Relaxed structures from a DFT study of interstitial O at the threading mixed (a+c) dislocation in GaN (P63mc)

They can include metastable forms and reference structures, such as a clean host or a free molecule. Learned potentials proposed many of the starting structures, and made any amorphous part.

The defect in the dipole's cell (Ga336N336O, charge -1, net moment 1 μB), relaxed in r2SCAN:
673
Lattice="19.2073 -19.3712 2.4399 18.9034 19.3712 -3.2153 0 0 10.3674" pbc="T T T"
N 16.969 11.992 -1.857
N 21.713 9.218 -1.779
N 20.181 11.985 -1.753
N 23.345 11.995 -1.794
N 15.511 14.83 -1.788
N 18.751 14.765 -1.645
N 21.937 14.76 -1.63
Ga 28.036 7.465 -1.509
Ga 13.683 10.167 -1.545
Ga 26.454 10.162 -1.378
N 20.652 17.532 -1.419
N 17.48 17.562 -1.415
Ga 16.9 10.118 -1.27
Ga 15.353 12.941 -1.301
Ga 24.906 7.43 -1.212
Ga 23.303 10.159 -1.183
Ga 24.946 12.912 -1.187
Ga 26.582 4.732 -1.147
Ga 18.545 7.353 -1.142
Ga 21.753 7.391 -1.092
Ga 20.119 10.134 -1.147
Ga 18.586 12.897 -1.118
Ga 21.784 12.905 -1.086
Ga 23.486 4.655 -0.953
Ga 17.177 15.693 -0.978
Ga 20.319 4.617 -0.92
Ga 20.377 15.669 -0.927
Ga 28.343 2.118 -0.813
Ga 25.36 1.917 -0.714
Ga 19.106 18.451 -0.697
Ga 35.466 0.984 -0.615
Ga 19.116 1.826 -0.631
Ga 22.254 1.87 -0.646
Ga 30.297 -0.446 -0.508
Ga 27.326 -0.8 -0.368
N 32.608 4.79 -0.379
Ga 24.196 -0.889 -0.346
Ga 32.554 1.176 -0.346
N 30.918 2.063 -0.317
N 7.092 4.647 -0.281
Ga 12.848 0.536 -0.131
Ga 34.201 3.794 -0.103
N 10.358 4.581 -0.115
N 8.867 7.405 -0.065
Ga 9.889 0.84 0.029
Ga 6.75 0.911 0.041
Ga 3.601 0.919 0.059
N 10.527 10.219 0.098
N 31.323 -4.396 0.156
Ga 29.472 -3.527 0.198
N 12.121 7.331 0.22
Ga 16.79 -3.8 0.31
Ga 5.461 3.7 0.266
Ga 8.664 3.668 0.33
N 29.519 4.837 0.265
Ga 31.113 3.845 0.444
N 13.719 4.413 0.404
N 27.989 7.474 0.432
N 13.73 10.18 0.427
Ga 7.22 6.477 0.452
Ga 11.93 3.58 0.554
Ga 10.433 6.42 0.638
N 15.33 7.287 0.592
N 26.41 10.183 0.567
Ga 31.28 -6.29 0.744
N 12.205 -4.772 0.721
N 24.885 7.425 0.733
N 16.923 10.125 0.696
N 15.39 12.968 0.668
Ga 15.399 -6.587 0.827
N 26.566 4.703 0.793
N 18.563 7.334 0.821
N 20.119 10.138 0.81
N 23.28 10.17 0.767
N 18.584 12.92 0.842
N 24.902 12.945 0.763
N 10.645 -7.434 0.877
N 17.12 4.507 0.924
Ga 29.621 6.594 0.9
N 21.754 7.38 0.862
Ga 12.084 9.214 0.868
N 21.759 12.93 0.868
N 33.502 -1.693 1.029
N 20.346 4.586 1.039
N 23.499 4.631 0.997
Ga 13.674 6.295 1.018
N 17.16 15.73 0.983
N 20.342 15.707 1.03
N 28.512 2.026 1.111
Ga 28.023 9.271 1.057
Ga 13.709 12.05 1.087
N 7.555 -7.389 1.23
Ga 13.847 -4.059 1.18
N 25.419 1.884 1.236
Ga 15.282 9.176 1.193
Ga 12.278 -6.585 1.328
N 9.229 -4.669 1.263
Ga 33.149 -3.562 1.274
N 35.498 1.008 1.341
N 15.999 1.639 1.348
N 19.146 1.783 1.327
N 22.291 1.839 1.309
Ga 26.501 6.541 1.298
Ga 24.881 9.252 1.335
N 19.056 18.497 1.258
N 30.331 -0.495 1.395
Ga 28.184 3.863 1.393
Ga 16.95 6.401 1.403
Ga 18.513 9.201 1.406
Ga 16.945 11.981 1.361
Ga 23.347 11.992 1.44
Ga 15.487 14.797 1.426
Ga 10.692 -9.237 1.492
N 6.169 -4.611 1.495
Ga 20.185 6.454 1.543
Ga 23.366 6.485 1.508
Ga 21.719 9.228 1.452
Ga 20.166 11.978 1.474
N 11.202 -1.989 1.559
N 21.066 -0.964 1.648
N 24.22 -0.921 1.608
N 27.344 -0.832 1.575
N 32.531 1.158 1.558
Ga 15.589 3.515 1.58
Ga 18.724 14.747 1.578
Ga 21.916 14.746 1.6
N 8.065 -1.853 1.682
N 14.758 -1.37 1.698
N 17.893 -1.058 1.715
Ga 18.795 3.655 1.738
Ga 25.115 3.744 1.659
Ga 9.168 -6.507 1.775
Ga 10.834 -3.827 1.846
N 4.91 -1.835 1.764
Ga 35.16 -0.855 1.762
N 12.829 0.565 1.799
Ga 30.426 1.548 1.828
Ga 21.978 3.703 1.757
N 34.188 3.844 1.824
Ga 17.442 17.54 1.802
Ga 20.615 17.514 1.808
N 23.017 -3.711 1.927
N 19.865 -3.751 2.01
N 26.212 -3.667 1.952
Ga 32.123 -0.643 1.971
N 3.629 0.941 2.014
N 6.774 0.938 1.996
N 9.902 0.88 1.98
Ga 23.922 0.952 2.024
Ga 27.089 1.052 1.95
N 23.09 -14.718 2.127
Ga 7.774 -3.712 2.133
N 29.442 -3.493 2.118
Ga 17.653 0.83 2.098
Ga 20.778 0.911 2.066
N 19.93 -14.712 2.198
N 21.622 -6.487 2.18
N 24.815 -6.456 2.157
N 16.767 -3.885 2.247
Ga 14.65 0.576 2.245
Ga 34.04 1.992 2.215
N 5.486 3.723 2.224
N 21.643 -11.974 2.27
N 24.838 -11.961 2.25
N 23.274 -9.221 2.255
N 26.492 -9.187 2.313
N 28.061 -6.383 2.305
Ga 4.642 -3.694 2.257
Ga 25.864 -1.785 2.344
Ga 29.034 -1.61 2.301
N 8.693 3.701 2.293
N 16.82 -14.647 2.393
N 18.489 -11.962 2.432
N 20.099 -9.244 2.356
N 18.473 -6.54 2.366
Ga 19.544 -1.885 2.429
Ga 22.701 -1.84 2.365
Ga 12.877 -1.402 2.401
Ga 9.711 -1.005 2.383
N 31.056 3.682 2.371
N 7.241 6.494 2.413
Ga 19.67 -18.451 2.541
Ga 16.386 -2.039 2.527
Ga 3.364 -0.924 2.496
Ga 6.532 -0.931 2.453
N 11.96 3.597 2.511
N 16.94 -9.257 2.615
Ga 24.655 -4.579 2.646
N 10.468 6.436 2.605
Ga 21.501 -15.678 2.731
N 15.337 -11.936 2.745
N 31.359 -6.296 2.719
Ga 21.483 -4.622 2.678
Ga 11.566 1.702 2.71
Ga 8.396 1.82 2.725
Ga 2.089 1.851 2.746
Ga 5.236 1.853 2.716
Ga 23.24 -7.366 2.834
N 15.34 -6.563 2.766
Ga 27.914 -4.466 2.751
Ga 32.631 4.616 2.789
N 29.564 6.493 2.838
N 12.12 9.207 2.841
Ga 18.371 -15.664 2.852
Ga 20.076 -12.911 2.945
Ga 23.236 -12.9 2.854
Ga 21.704 -10.148 2.935
Ga 24.882 -10.116 2.907
Ga 20.09 -7.408 2.945
Ga 26.448 -7.311 2.886
Ga 18.384 -4.686 2.851
Ga 7.112 4.621 2.942
Ga 28.09 -10.101 3.032
N 13.79 -9.241 3.004
N 13.727 -3.783 3
N 13.736 6.305 2.996
N 27.979 9.225 2.998
Ga 18.557 -10.159 3.116
Ga 29.68 -7.257 3.138
Ga 10.365 4.538 3.098
N 13.726 12.073 3.059
Ga 16.945 -12.875 3.175
N 12.205 -11.897 3.189
Ga 16.968 -7.443 3.23
N 33.162 -3.529 3.24
N 26.448 6.492 3.241
Ga 8.857 7.39 3.152
N 15.313 9.177 3.165
N 12.216 -6.53 3.268
Ga 15.316 -4.726 3.323
N 28.108 3.767 3.336
N 24.855 9.233 3.28
Ga 10.492 10.207 3.309
N 16.965 12.001 3.328
Ga 15.413 -10.151 3.442
N 10.639 -9.208 3.433
Ga 31.439 -4.45 3.41
N 16.978 6.383 3.369
Ga 12.083 7.308 3.43
N 18.529 9.199 3.367
N 21.714 9.219 3.405
N 20.178 11.989 3.431
N 23.345 11.995 3.39
N 15.502 14.854 3.399
N 15.536 3.521 3.522
Ga 29.777 4.667 3.496
N 20.178 6.431 3.5
N 23.336 6.454 3.459
N 18.744 14.777 3.54
Ga 13.822 -12.826 3.594
N 25.061 3.691 3.606
Ga 13.761 4.424 3.64
Ga 13.683 10.17 3.638
N 21.934 14.764 3.554
Ga 13.841 -7.45 3.665
N 9.109 -6.466 3.719
N 35.113 -0.812 3.724
N 18.76 3.623 3.696
N 21.936 3.661 3.71
Ga 28.063 7.419 3.666
N 10.738 -3.742 3.781
N 30.256 1.334 3.842
Ga 15.297 7.296 3.803
Ga 26.463 10.148 3.806
N 20.641 17.541 3.765
N 17.456 17.592 3.767
Ga 12.269 -10.116 3.86
N 32.071 -0.602 3.908
N 27.039 0.981 3.908
Ga 16.899 10.123 3.914
Ga 15.349 12.951 3.883
Ga 12.352 -4.732 3.967
N 17.608 0.787 4.047
N 20.73 0.86 4.019
N 23.873 0.899 3.978
Ga 26.62 4.72 4.032
Ga 18.547 7.354 4.042
Ga 24.918 7.423 3.971
Ga 20.12 10.136 4.036
Ga 23.306 10.157 4
Ga 24.949 12.908 3.997
Ga 10.712 -7.422 4.123
N 7.707 -3.661 4.079
N 33.884 2.097 4.144
Ga 17.078 4.558 4.138
Ga 21.757 7.391 4.092
Ga 18.584 12.904 4.066
Ga 21.784 12.907 4.098
N 4.591 -3.653 4.209
N 14.613 0.547 4.178
Ga 23.503 4.652 4.229
Ga 17.173 15.71 4.205
N 22.648 -1.892 4.319
N 25.81 -1.844 4.301
N 28.957 -1.729 4.276
Ga 33.483 -1.731 4.265
N 12.822 -1.328 4.337
N 9.65 -0.953 4.342
Ga 28.575 2.076 4.302
Ga 20.326 4.617 4.264
Ga 20.375 15.674 4.257
N 19.492 -1.941 4.384
N 6.471 -0.884 4.409
Ga 32.154 1.321 4.441
N 19.699 -18.427 4.496
Ga 7.582 -7.39 4.473
Ga 9.259 -4.696 4.508
N 16.383 -2.118 4.478
N 3.309 -0.88 4.451
Ga 22.276 1.871 4.536
Ga 25.426 1.922 4.456
Ga 19.097 18.457 4.492
N 21.432 -4.664 4.629
N 24.625 -4.617 4.604
Ga 30.293 -0.487 4.648
Ga 35.355 0.972 4.605
Ga 15.978 1.717 4.571
Ga 19.124 1.826 4.552
N 21.519 -15.657 4.686
Ga 6.162 -4.626 4.731
N 27.898 -4.539 4.72
N 11.502 1.784 4.668
N 2.018 1.892 4.7
N 5.183 1.894 4.671
N 8.352 1.868 4.681
N 18.378 -15.639 4.802
N 23.244 -12.885 4.808
N 23.217 -7.384 4.789
N 18.306 -4.745 4.796
Ga 11.151 -2.076 4.793
Ga 24.201 -0.885 4.836
Ga 27.335 -0.797 4.801
N 32.551 4.753 4.765
N 20.069 -12.896 4.894
N 21.688 -10.147 4.886
N 24.886 -10.115 4.865
N 20.044 -7.429 4.892
N 26.447 -7.335 4.85
Ga 8.033 -1.886 4.909
Ga 14.731 -1.286 4.937
Ga 17.874 -0.996 4.937
Ga 21.044 -0.925 4.875
N 7.089 4.647 4.904
N 28.113 -10.104 4.999
Ga 4.878 -1.855 4.992
N 16.923 -12.858 5.116
N 18.523 -10.16 5.06
N 29.718 -7.277 5.112
Ga 12.849 0.538 5.053
Ga 34.175 3.819 5.054
N 10.357 4.581 5.069
N 8.867 7.404 5.119
N 16.899 -7.477 5.173
Ga 19.853 -3.711 5.243
Ga 22.999 -3.676 5.155
Ga 26.197 -3.627 5.175
Ga 9.887 0.84 5.213
Ga 3.585 0.92 5.244
Ga 6.744 0.912 5.226
Ga 18.178 -17.505 5.268
N 15.199 -4.82 5.261
N 31.317 -4.385 5.333
N 10.527 10.218 5.282
Ga 19.979 -14.748 5.435
Ga 23.125 -14.745 5.357
N 15.358 -10.174 5.384
Ga 21.622 -6.459 5.412
Ga 24.799 -6.425 5.382
Ga 29.457 -3.528 5.367
Ga 5.457 3.7 5.45
N 12.121 7.331 5.404
N 13.767 -12.877 5.526
Ga 21.671 -11.984 5.504
Ga 24.848 -11.969 5.477
Ga 23.28 -9.209 5.485
Ga 26.479 -9.18 5.535
Ga 28.022 -6.361 5.522
Ga 16.787 -3.803 5.495
Ga 8.662 3.668 5.514
N 29.692 4.659 5.481
Ga 16.881 -14.7 5.631
Ga 20.123 -9.236 5.593
N 13.766 -7.489 5.605
Ga 18.493 -6.514 5.607
N 13.72 4.412 5.588
Ga 7.218 6.476 5.636
N 28.018 7.421 5.604
N 13.73 10.179 5.61
Ga 18.534 -11.983 5.671
Ga 11.929 3.58 5.738
N 26.424 10.163 5.75
N 12.207 -10.155 5.799
Ga 10.432 6.42 5.822
N 15.331 7.287 5.775
Ga 16.982 -9.276 5.856
Ga 31.278 -6.283 5.923
N 12.203 -4.78 5.904
Ga 31.313 3.764 5.906
N 24.9 7.414 5.917
N 16.923 10.126 5.879
N 24.907 12.936 5.946
N 15.387 12.975 5.851
Ga 15.395 -11.995 5.988
Ga 15.396 -6.595 6.011
N 26.601 4.685 5.974
Ga 29.65 6.507 6.032
N 18.565 7.334 6.004
N 21.76 7.378 6.045
N 20.121 10.137 5.993
N 23.286 10.164 5.95
N 18.586 12.918 6.025
N 10.646 -7.449 6.062
N 17.122 4.507 6.108
Ga 12.084 9.213 6.052
N 21.762 12.927 6.051
Ga 13.844 -9.283 6.247
N 33.491 -1.632 6.243
N 20.352 4.585 6.223
N 23.513 4.627 6.18
Ga 13.675 6.295 6.202
Ga 28.038 9.235 6.229
N 17.164 15.73 6.164
N 20.345 15.704 6.213
N 31.975 1.895 6.343
N 28.581 1.972 6.278
Ga 13.711 12.047 6.271
Ga 12.283 -11.958 6.433
N 7.558 -7.397 6.416
N 9.229 -4.674 6.447
Ga 13.845 -4.068 6.364
Ga 33.129 -3.558 6.448
N 25.44 1.883 6.411
Ga 15.282 9.175 6.377
N 19.067 18.494 6.445
Ga 12.278 -6.594 6.513
N 16 1.639 6.532
N 19.149 1.783 6.51
N 22.3 1.839 6.491
Ga 28.21 3.816 6.532
Ga 26.516 6.525 6.482
Ga 24.888 9.243 6.516
Ga 16.945 11.983 6.545
N 30.319 -0.515 6.611
N 35.307 1.054 6.561
Ga 16.951 6.401 6.587
Ga 18.514 9.201 6.589
Ga 21.722 9.226 6.635
Ga 23.35 11.988 6.623
Ga 15.488 14.803 6.612
Ga 10.7 -9.256 6.675
N 6.168 -4.613 6.679
N 11.202 -1.992 6.743
Ga 20.188 6.454 6.726
Ga 23.372 6.483 6.69
Ga 20.168 11.976 6.657
N 21.068 -0.964 6.832
N 24.224 -0.92 6.792
N 27.349 -0.842 6.755
Ga 15.59 3.515 6.763
Ga 25.129 3.741 6.838
Ga 18.727 14.742 6.762
Ga 21.919 14.742 6.783
N 8.063 -1.854 6.866
N 4.905 -1.834 6.948
N 14.759 -1.369 6.883
N 17.895 -1.058 6.899
Ga 18.798 3.655 6.92
Ga 21.985 3.703 6.938
Ga 9.171 -6.514 6.958
Ga 10.834 -3.83 7.029
Ga 35.155 -0.834 6.982
N 12.828 0.565 6.983
N 34.116 3.924 7.013
Ga 17.459 17.527 6.997
Ga 20.624 17.508 6.993
N 23.018 -3.711 7.111
N 26.212 -3.67 7.135
Ga 32.061 -0.773 7.15
Ga 27.074 1.035 7.117
Ga 30.235 1.382 7.139
N 18.068 -17.456 7.225
N 19.865 -3.751 7.194
N 3.605 0.944 7.198
N 6.765 0.938 7.179
N 9.899 0.879 7.164
Ga 20.782 0.912 7.248
Ga 23.927 0.953 7.204
N 23.084 -14.719 7.311
N 24.814 -6.457 7.34
Ga 7.774 -3.714 7.316
N 29.433 -3.505 7.29
Ga 17.655 0.83 7.281
Ga 33.774 2.075 7.318
N 19.919 -14.716 7.384
N 24.836 -11.962 7.434
N 23.273 -9.222 7.439
N 21.622 -6.487 7.363
N 16.766 -3.886 7.431
Ga 4.642 -3.695 7.441
Ga 14.65 0.576 7.429
N 5.478 3.722 7.407
N 21.64 -11.976 7.455
N 20.098 -9.245 7.539
N 26.491 -9.189 7.497
N 18.472 -6.541 7.55
N 28.06 -6.388 7.489
Ga 22.702 -1.839 7.549
Ga 25.86 -1.79 7.531
Ga 28.989 -1.657 7.513
N 8.69 3.7 7.476
N 16.809 -14.646 7.575
N 18.485 -11.963 7.616
Ga 19.545 -1.885 7.613
Ga 12.878 -1.404 7.585
Ga 9.71 -1.006 7.566
Ga 6.53 -0.932 7.637
N 7.239 6.493 7.596
Ga 19.63 -18.45 7.728
Ga 16.386 -2.038 7.71
Ga 3.36 -0.923 7.681
N 11.958 3.597 7.694
N 16.936 -9.261 7.798
Ga 24.654 -4.58 7.83
O 31.056 4.048 7.786
N 10.466 6.435 7.788
Ga 21.492 -15.679 7.916
N 15.333 -11.946 7.93
N 15.337 -6.565 7.95
N 31.36 -6.297 7.901
Ga 21.483 -4.621 7.861
Ga 27.91 -4.478 7.938
Ga 11.565 1.701 7.894
Ga 8.392 1.819 7.908
Ga 2.058 1.852 7.927
Ga 5.225 1.853 7.899
Ga 18.353 -15.669 8.033
Ga 23.233 -12.901 8.038
Ga 23.239 -7.367 8.018
Ga 18.384 -4.686 8.034
N 29.534 6.571 7.976
N 12.119 9.205 8.025
Ga 20.071 -12.913 8.128
Ga 21.702 -10.149 8.119
Ga 24.881 -10.117 8.09
Ga 20.089 -7.408 8.128
Ga 26.447 -7.315 8.07
Ga 7.108 4.62 8.125
Ga 32.726 4.811 8.094
Ga 28.089 -10.102 8.216
N 13.783 -9.249 8.187
N 13.725 -3.785 8.181
N 13.735 6.304 8.18
N 27.97 9.249 8.173
N 13.728 12.066 8.242
Ga 18.556 -10.159 8.299
Ga 29.681 -7.259 8.323
Ga 10.364 4.537 8.281
Ga 8.856 7.389 8.335
N 15.313 9.175 8.348
Ga 16.944 -12.875 8.362
N 12.203 -11.911 8.369
Ga 16.967 -7.445 8.413
N 33.154 -3.508 8.416
N 26.442 6.502 8.427
N 12.214 -6.534 8.452
Ga 15.315 -4.727 8.507
N 28.06 3.765 8.474
N 18.53 9.197 8.55
N 24.852 9.237 8.463
Ga 10.491 10.206 8.493
Ga 15.409 -10.155 8.622
N 10.641 -9.219 8.615
Ga 31.454 -4.467 8.61
N 16.977 6.382 8.552
N 23.331 6.454 8.641
Ga 12.082 7.307 8.614
Ga 13.816 -12.851 8.739
N 15.534 3.521 8.704
Ga 29.585 4.839 8.736
N 20.175 6.431 8.683
Ga 13.838 -7.456 8.847
N 25.039 3.688 8.786
Ga 13.759 4.424 8.823
N 9.11 -6.471 8.901
N 35.139 -0.812 8.924
N 18.755 3.623 8.879
N 21.925 3.66 8.892
Ga 12.266 -10.131 9.044
N 10.737 -3.745 8.964
N 32.11 -0.488 9.025
Ga 15.296 7.295 8.987
N 26.934 0.952 9.067
N 30.011 1.393 9.078
Ga 12.351 -4.735 9.15
N 17.602 0.787 9.229
N 20.716 0.858 9.2
N 23.832 0.889 9.156
Ga 10.711 -7.431 9.305
N 7.708 -3.665 9.262
N 33.996 2.096 9.258
Ga 17.075 4.558 9.321
N 4.594 -3.657 9.392
N 14.611 0.547 9.361
N 22.644 -1.896 9.503
N 25.807 -1.853 9.486
N 28.967 -1.713 9.459
Ga 33.488 -1.716 9.456
N 12.823 -1.33 9.52
N 9.651 -0.954 9.526
N 19.491 -1.941 9.567
N 3.316 -0.883 9.635
N 6.474 -0.886 9.592
N 19.631 -18.414 9.683
Ga 7.588 -7.404 9.654
Ga 9.26 -4.7 9.69
N 16.383 -2.117 9.66
N 21.432 -4.665 9.813
N 24.626 -4.62 9.788
Ga 15.975 1.718 9.754
N 21.503 -15.656 9.869
Ga 6.165 -4.632 9.914
N 27.906 -4.535 9.907
N 11.502 1.784 9.851
N 2.043 1.894 9.877
N 5.192 1.895 9.852
N 8.356 1.868 9.864
N 18.342 -15.63 9.982
N 23.241 -12.887 9.992
N 24.886 -10.116 10.048
N 23.217 -7.385 9.973
N 26.449 -7.334 10.034
N 18.308 -4.741 9.978
Ga 11.151 -2.078 9.976
N 20.064 -12.897 10.078
N 21.688 -10.148 10.07
N 20.045 -7.428 10.075
Ga 8.035 -1.889 10.093
Ga 14.731 -1.286 10.12
Ga 17.874 -0.995 10.121
Ga 21.042 -0.925 10.059
N 18.523 -10.156 10.243
N 28.112 -10.106 10.182
Ga 4.883 -1.859 10.176
N 16.916 -12.846 10.304
N 29.719 -7.28 10.295
Ga 22.999 -3.678 10.339
Ga 18.094 -17.488 10.444
N 16.903 -7.466 10.355
N 15.2 -4.813 10.444
Ga 19.855 -3.71 10.427
Ga 26.198 -3.631 10.361
Ga 23.116 -14.746 10.54
Ga 19.961 -14.749 10.618
N 15.365 -10.14 10.563
Ga 21.623 -6.46 10.596
Ga 24.799 -6.427 10.567
N 13.763 -12.782 10.686
Ga 21.668 -11.986 10.688
Ga 24.846 -11.97 10.66
Ga 23.28 -9.211 10.669
Ga 26.479 -9.18 10.719
Ga 28.025 -6.361 10.707
Ga 16.861 -14.689 10.822
Ga 20.125 -9.235 10.776
N 13.767 -7.476 10.787
Ga 18.496 -6.508 10.79
Ga 18.534 -11.979 10.856
N 12.202 -10.123 10.984
Ga 16.99 -9.26 11.04
Ga 15.407 -11.946 11.169
Ga 13.845 -9.266 11.432
Ga 12.264 -11.915 11.617
N 18.138 -17.441 12.386
